DFT results

r2SCAN-L gives WRu2Zn [P4/mmm] a density of states within about 0.2 eV of the Fermi energy of 0.537 states/eV per atom and a ⟨v_F⟩ of 3.634 10⁵ m/s.
GGA-PBEsol predicts that BaCuSn3 [I4mm] has a density of states within about 0.2 eV of the Fermi energy of 0.273 states/eV per atom.
HSE predicts that Zr2Fe3Ni [R-3m] (remark: not the ground state) has a density of states within about 0.2 eV of the Fermi energy of 0.565 states/eV per atom, a degree of spin polarisation around E_F of 12.98 % and a largest local magnetic moment (spin contribution) of 3.350 Bohr magnetons.
GGA-PBEsol predicts that In3Au2P5 [P4/mmm] has a density of states within about 0.2 eV of the Fermi energy of 0.448 states/eV per atom.
r²SCAN predicts that Ca2PdGa3Al4 [P-4m2] has a density of states within about 0.2 eV of the Fermi energy of 0.294 states/eV per atom, a polycrystalline shear modulus in the Voigt-Reuss-Hill approximation of 33.01 GPa, a Young's modulus (Voigt–Reuss–Hill average) of 85.95 GPa, a C11 of 108.7 GPa, a C12 of 48.15 GPa and a C13 of 50.76 GPa.
vdW-DF2 gives Rh2Co [C2/m] (+1.5% uniaxial strain along [010]) a density of states within about 0.2 eV of the Fermi energy of 1.544 states/eV per atom, a degree of spin polarisation around E_F of 12.17 % and a largest local magnetic moment (spin contribution) of 1.550 Bohr magnetons.
HSEsol+SOC gives CaLaIrZn [Amm2] a density of states within about 0.2 eV of the Fermi energy of 0.534 states/eV per atom and a ⟨v_F⟩ of 3.939 10⁵ m/s.
r²SCAN predicts that MoRu2Ni [P4/mmm] (+1.6% uniaxial strain along [100]) has a density of states within about 0.2 eV of the Fermi energy of 0.621 states/eV per atom, a ⟨v_F⟩ of 4.852 10⁵ m/s, a strain energy of 3.231 meV/atom and an applied uniaxial stress (σ > 0 for tension) of 4.891 GPa.